Relaxed structures from a DFT study of the reaction Rh(acac)(cod)* + O* → Rh(acac)* + cyclo[CH(O)CH2CH2CHCHCH2CH2CH]* on Rh(111) precovered with 7.6 O per nm²

They can include metastable forms and reference structures, such as a clean host or a free molecule. Learned potentials proposed many of the starting structures, and made any amorphous part.

A slab (O12Rh100), relaxed in rev-vdW-DF2 with the first 50 atoms held:
112
Lattice="13.4753 0 0 -6.7377 11.67 0 0 0 27.5" pbc="T T F"
Rh 0 1.556 6
Rh 2.695 1.556 6
Rh 5.39 1.556 6
Rh 8.085 1.556 6
Rh 10.78 1.556 6
Rh -1.347 3.89 6
Rh 1.348 3.89 6
Rh 4.043 3.89 6
Rh 6.738 3.89 6
Rh 9.433 3.89 6
Rh -2.695 6.224 6
Rh 0 6.224 6
Rh 2.695 6.224 6
Rh 5.39 6.224 6
Rh 8.085 6.224 6
Rh -4.043 8.558 6
Rh -1.347 8.558 6
Rh 1.348 8.558 6
Rh 4.043 8.558 6
Rh 6.738 8.558 6
Rh -5.39 10.892 6
Rh -2.695 10.892 6
Rh 0 10.892 6
Rh 2.695 10.892 6
Rh 5.39 10.892 6
Rh 1.348 0.778 8.2
Rh 4.043 0.778 8.2
Rh 6.738 0.778 8.2
Rh 9.433 0.778 8.2
Rh 12.128 0.778 8.2
Rh 0 3.112 8.2
Rh 2.695 3.112 8.2
Rh 5.39 3.112 8.2
Rh 8.085 3.112 8.2
Rh 10.78 3.112 8.2
Rh -1.347 5.446 8.2
Rh 1.348 5.446 8.2
Rh 4.043 5.446 8.2
Rh 6.738 5.446 8.2
Rh 9.433 5.446 8.2
Rh -2.695 7.78 8.2
Rh 0 7.78 8.2
Rh 2.695 7.78 8.2
Rh 5.39 7.78 8.2
Rh 8.085 7.78 8.2
Rh -4.043 10.114 8.2
Rh -1.347 10.114 8.2
Rh 1.348 10.114 8.2
Rh 4.043 10.114 8.2
Rh 6.738 10.114 8.2
Rh 5.394 0.012 10.332
Rh 1.343 2.342 10.341
Rh 9.431 2.34 10.347
Rh 2.706 4.679 10.337
Rh -1.348 7.003 10.342
Rh -5.383 9.326 10.35
Rh -4.044 11.66 10.338
Rh 1.346 11.662 10.333
Rh 6.729 11.663 10.346
Rh 4.045 2.352 10.363
Rh 6.761 2.352 10.399
Rh 12.113 2.353 10.358
Rh -2.703 4.682 10.371
Rh 0.002 4.69 10.372
Rh 5.391 4.681 10.369
Rh 8.088 4.671 10.368
Rh 1.362 7.002 10.359
Rh 4.044 6.996 10.371
Rh 6.729 6.996 10.378
Rh 9.416 6.996 10.386
Rh -2.684 9.325 10.373
Rh -0.002 9.332 10.39
Rh 2.683 9.332 10.361
Rh 5.383 9.306 10.409
Rh 4.021 11.664 10.375
Rh 2.667 1.51 12.505
Rh 5.337 1.533 12.508
Rh 0 1.559 12.535
Rh 1.298 3.843 12.546
Rh 5.403 10.948 12.517
Rh -2.667 10.951 12.497
Rh 10.863 1.513 12.576
Rh -1.263 3.891 12.556
Rh 0.022 6.24 12.558
Rh -4.021 8.625 12.635
Rh 1.327 8.552 12.642
Rh 6.742 8.655 12.647
Rh -0.084 10.906 12.561
Rh -5.383 10.984 12.57
Rh 8.042 1.559 12.658
Rh 3.997 3.784 12.663
Rh 6.714 3.808 12.657
Rh 2.659 6.181 12.677
Rh 8.114 6.235 12.663
Rh -2.703 6.285 12.655
Rh -1.345 8.596 12.723
Rh 4.08 8.61 12.658
Rh 2.704 10.917 12.664
Rh 9.514 3.878 12.753
Rh 5.396 6.199 12.874
O 9.562 2.183 13.827
O 2.542 4.531 13.848
O 8.066 4.645 13.846
O -2.463 4.698 13.844
O 2.699 9.367 13.848
O 1.184 11.632 13.826
O 5.35 4.476 13.902
O 3.949 7.065 13.874
O 6.83 7.125 13.873
O 0.036 7.704 13.889
O -2.743 7.83 13.918
O -5.356 9.544 13.852
